Calculated properties

compound & space group & method & result \\
\hline
Ca2RhAu3Ge4 & P-4m2 & DFT (r2SCAN) & field gradient Vzz (Ca) 0.68 ×10²¹ V/m²; field gradient's asymmetry (Ca) 0.59; quadrupole coupling size (Ca) 0.674 MHz; highest NQR line (Ca) 0.139 MHz; field gradient Vzz (Rh) -1.41 ×10²¹ V/m²; field gradient's asymmetry (Rh) 0.00 \\
Hf5TaFe6 & Cmmm & DFT (r2SCAN) & field gradient Vzz (Ta) 3.35 ×10²¹ V/m²; field gradient's asymmetry (Ta) 0.50; quadrupole coupling size (Ta) 257 MHz; highest NQR line (Ta) 53.6 MHz \\
Ag2RuO4 & C2/m & DFT (r2SCAN) & field gradient Vzz (Ag) -10.6 ×10²¹ V/m²; field gradient's asymmetry (Ag) 0.33; field gradient Vzz (Ru) 7.18 ×10²¹ V/m²; field gradient's asymmetry (Ru) 0.82; quadrupole coupling size (Ru) 79.9 MHz; highest NQR line (Ru) 21.8 MHz \\
Co3 Ni2 Ta2 & C2/m, no. 12 & DFT (r2SCAN) & field gradient Vzz (Ta) 6.24 ×10²¹ V/m²; field gradient's asymmetry (Ta) 0.42; quadrupole coupling size (Ta) 478 MHz; highest NQR line (Ta) 101 MHz; field gradient Vzz (Ni) -2.41 ×10²¹ V/m²; field gradient's asymmetry (Ni) 0.26 \\
HfTiSi2O8 & I-4m2 & DFT (r2SCAN) & field gradient Vzz (Hf) 25.0 ×10²¹ V/m²; field gradient's asymmetry (Hf) 0.00; quadrupole coupling size (Hf) 2035 MHz; highest NQR line (Hf) 436 MHz; field gradient Vzz (Ti) 3.10 ×10²¹ V/m²; field gradient's asymmetry (Ti) 0.00 \\
B1 Cr1 Na3 O7 P1 & P2_1/m, no. 11 & r2SCAN+U & field gradient Vzz (Cr) 2.54 ×10²¹ V/m²; field gradient's asymmetry (Cr) 0.50; quadrupole coupling size (Cr) 9.23 MHz; highest NQR line (Cr) 4.80 MHz; field gradient Vzz (B) 2.57 ×10²¹ V/m²; field gradient's asymmetry (B) 0.36 \\
CoAl2Cr3S8 & R3m & DFT (r2SCAN) & field gradient Vzz (Co) -1.59 ×10²¹ V/m²; field gradient's asymmetry (Co) 0.00; quadrupole coupling size (Co) 16.2 MHz; highest NQR line (Co) 3.46 MHz; field gradient Vzz (Cr) -0.57 ×10²¹ V/m²; field gradient's asymmetry (Cr) 0.66 \\
Cs2RbBi2Br9 & P321 & r2SCAN+rVV10 & field gradient Vzz (Cs) 1.24 ×10²¹ V/m²; field gradient's asymmetry (Cs) 0.00; quadrupole coupling size (Cs) 0.103 MHz; highest NQR line (Cs) 0.022 MHz; field gradient Vzz (Rb) 0.73 ×10²¹ V/m²; field gradient's asymmetry (Rb) 0.00 \\